At the SevenNet-l3i5 (machine-learned potential) level, substitutional F on the O site (FO) (next to 2 Ge) in monoclinic GeSiN$_2$O [Cm, monoclinic] (1 of 6 replaced) shows a substitution energy E$_{sub}$ of 0.61 eV.
According to PET-OMAD-S (machine-learned potential), Te substituting for S (site 2 of 2) in MoSeS [C2/m] (1 in 8) (remark: doubtful: it includes the strain energy of another functional's geometry) has a substitution energy E$_{sub}$ of 1.24 eV.
At the MACE-MPA-0 (machine-learned potential) level, Zr substituting for Ta in TaCuS2 [P63mc] (1 in 8) shows a substitution energy E$_{sub}$ of -0.94 eV.
At the DFT-PBEsol level, substitutional As on the S site (AsS) (next to 1 Hg and 3 Mg) in rhombohedral HgMgS$_2$ [R3m, rhombohedral] (1 of 14 replaced) (remark: doubtful: it includes the strain energy of another functional's geometry) shows a substitution energy E$_{sub}$ of 2.90 eV.
At the DFT-PBEsol level, As substituting for Ge (next to 2 Ge and 2 Si) in SiGe [Pmma] (1 in 16) (remark: doubtful: it includes the strain energy of another functional's geometry) shows a substitution energy E$_{sub}$ of 0.46 eV.
At the r2SCAN+rVV10 level, Sn substituting for In (site 1 of 3) in In3GaS4 [P3m1] (1 in 12) (remark: doubtful: it includes the strain energy of another functional's geometry) shows a substitution energy E$_{sub}$ of 1.68 eV.
At the DFT-PBE level, substitutional Cu on the Co site (CuCo) in skutterudite CoP$_3$ (1 of 8 replaced) shows a substitution energy E$_{sub}$ of 2.77 eV.
According to DFT-PBEsol, substitutional Ge on the In site (GeIn) (site 2 of 2) in trigonal Ga$_2$InN$_3$ [P3m1, trigonal] (1 of 6 replaced) has a substitution energy E$_{sub}$ of -0.58 eV.
According to DFT (r2SCAN), substitutional N on the O site (NO) (site 2 of 4) in triclinic Li$_4$SiO$_4$ [P$\bar{1}$, triclinic] (1 of 16 replaced) (remark: doubtful: it includes the strain energy of another functional's geometry) has a substitution energy E$_{sub}$ of 5.63 eV.
According to PET-MAD-S 1.6 (machine-learned potential), substitutional Ga on the Al site (GaAl) (site 7 of 8) in tetragonal Al$_{12}$Hf$_3$Sc [P4mm, tetragonal] (1 of 24 replaced) has a substitution energy E$_{sub}$ of 0.00 eV.
At the DFT-PBEsol level, Ti replacing vanadium (Ti$_{\mathrm{V}}$) in Li$_2$CuVS$_4$ [P$\bar{4}$2m] (site fraction 1/4) shows a substitution energy E$_{sub}$ of 0.02 eV.
According to DFT-PBEsol, substitutional Pd on the Pt site (PdPt) in tetragonal Al$_2$NiPt [I4/mmm, tetragonal] (1 of 8 replaced) has a substitution energy E$_{sub}$ of 0.31 eV.
At the MACE-MPA-0+D3(BJ) (machine-learned potential) level, substitutional O on the N site (ON) (site 4 of 4) in monoclinic GeSi$_2$N$_4$ [Cc, monoclinic] (1 of 16 replaced) shows a substitution energy E$_{sub}$ of -1.81 eV.
According to optB88-vdW, P substituting for C in Si4CGe3 [Amm2] (1 in 4) (remark: doubtful: it includes the strain energy of another functional's geometry) has a substitution energy E$_{sub}$ of -2.53 eV.
According to SevenNet-0 (machine-learned potential), Zr substituting for Cr in rock-salt CrN [Fm-3m] (1 in 16) (remark: not the ground state) has a substitution energy E$_{sub}$ of -2.32 eV.
At the SevenNet-l3i5 (machine-learned potential) level, substitutional Bi on the Mo site (BiMo) in hexagonal MoZrS$_4$ [P$\bar{6}$m2, hexagonal] (1 of 4 replaced) (remark: doubtful: it includes the strain energy of another functional's geometry) shows a substitution energy E$_{sub}$ of 3.16 eV.